Task: estimate the ωB97X-D3(BJ) result for gaseous PdOF⁺ (triplet, cation of: fluorooxopalladium).
Answer: r(Pd-O) 1.768 Å, r(Pd-F) 1.804 Å and F-Pd-O bond angle 180 deg